DFT results

hexagonal PaCuGe (space group P-6m2, hexagonal) by r2SCAN => 400–700 nm absorption cross section per volume of a sphere in water in the small-particle limit 16 μm²/μm³, 700–1350 nm absorption cross section per volume of a sphere in water in the small-particle limit 4.8 μm²/μm³
VCrIr6 (space group P-6m2) by r2SCAN => paramagnetic Curie temperature θp 224 K
Y6S5 (space group C2/m) by r2SCAN => absorptive part of the interband relative permittivity at 0.5 eV 75, absorptive part of the interband relative permittivity at 0.75 eV 51, absorptive part of the interband relative permittivity at 1 eV 42, absorptive part of the interband relative permittivity at 1.25 eV 29, absorptive part of the interband relative permittivity at 1.5 eV 20, absorptive part of the interband relative permittivity at 2 eV 8.4
rhombohedral Li8CeO6 (space group R-3, rhombohedral) by r2SCAN => 15 component of the elastic stiffness tensor in Voigt notation -19.2 GPa
orthorhombic Na4P3 (space group Cmcm, orthorhombic) by r2SCAN => spectral reflectance R(λ) at 450 nm 24 %, spectral reflectance R(λ) at 550 nm 17 %, spectral reflectance R(λ) at 633 nm 17 %, spectral reflectance R(λ) at 650 nm 18 %
C8H8Cl2CuNO2 (space group P-1) by r2SCAN+rVV10 => electron occupation of the 2p subshell per carbon atom 2.6, centre of gravity of the occupied C 2p states with respect to the top of the valence band -5.77 eV, electron occupation of the 2p subshell per oxygen atom 4.6, centre of gravity of the occupied O 2p states with respect to the top of the valence band -4.82 eV, electron occupation of the 3p subshell per chlorine atom 5.7, centre of gravity of the occupied Cl 3p states with respect to the top of the valence band -2.23 eV
K4HgAs2 (space group R-3m) by GW (G0W0@r2SCAN) => calculated Eg^dir 1.93 eV, renormalisation factor Z at the valence-band maximum 0.73, quasiparticle weight at the conduction band minimum 0.79, calculated energy gap including spin-orbit interaction 1.85 eV, calculated direct band gap with SOC 1.85 eV
ZrMnC (space group P-62m) by r2SCAN => mean atoms-in-molecules (AIM) basin volume for Zr 12.5 Å³, mean atoms-in-molecules (AIM) basin volume for Mn 11.6 Å³, mean atoms-in-molecules (AIM) basin volume for C 12.7 Å³
monoclinic ordered Ge0.3125Si0.6875 (space group Cm, monoclinic) by r2SCAN shifted to the HSE06 gap => refractive index along the b axis at 589 nm 3.97, refractive index n for 589 nm light polarised normal to (001) 3.97, refractive index n along [100] at λ = 589 nm 4.00
orthorhombic Ba2SnSb2 (space group Immm, orthorhombic) by HSE06 => calculated energy band gap 0.0 eV
orthorhombic Re2O3(PO4)2 (space group Pnma, orthorhombic) by r2SCAN => distance between the nearest phosphorus and oxygen atoms 1.52 Å, distance between the nearest rhenium and oxygen atoms 1.67 Å
tetragonal La6ScIn (space group P4/mmm, tetragonal) by r2SCAN => bulk modulus B0 31 GPa